First-principles data

low-cristobalite SiO2(101) (single-silanol coverage: 4.9 nm⁻²), band of the bend of CH bonded to two C and Hf (mixed with the C-C stretch of CH bonded to two C and Hf; the 3rd highest in wavenumber of 5 such; 2 modes per cell) at the reacting site after the step O-Hf(C5H5)(NMe2)(OH)* + H2O → O-Hf(C5H5)(OH)2* + HNMe2 (earlier: HfCp(NMe2)3 binds at O-H and loses NMe2 as HNMe2, then H2O replaces the grafted group's NMe2 with OH, releasing HNMe2), cell area 1.6 nm² | r²SCAN+rVV10 (remark: the product may have lower forms) | assigned motion's contribution to the vibrational band: 59 %
clean (110) surface of molybdenum, band of the up-and-down vibration of H bonded to three Mo (mixed with the in-plane vibration of H bonded to three Mo; one mode per cell) at the reacting site after the step SiH4 → SiH3* + H*, cell area 1.1 nm² | r²SCAN+rVV10 (remark: the product may have lower forms) | assigned motion's contribution to the vibrational band: 63 %
OH-covered monoclinic HfO2(-111) (2.3 terminal OH nm⁻², 2.3 bridging OH nm⁻²), band of the wag of CH2 bonded to C and Ga (mixed with the rock of CH3 bonded to C; 2 modes per cell) at the reacting site after the step O-H* + GaEt3 → O-GaEt2* + C2H6, cell area 1.3 nm² | r²SCAN+rVV10 (remark: the product may have lower forms) | assigned motion's contribution to the vibrational band: 54 %
clean Si(100)-p(2×2) with buckled dimers, band of the Hf-Cl stretch of Cl bonded to Hf (mixed with the motion of the slab's own bonds; the lower in wavenumber of 2 such; 2 modes per cell) at the reacting site before the step HfCl3* → HfCl2* + Cl* (earlier: HfCl4 dissociates at its bond to Cl), cell area 1.2 nm² | r²SCAN+rVV10 (remark: less sure, as it couples to atoms that were held) | assigned motion's contribution to the vibrational band: 55 %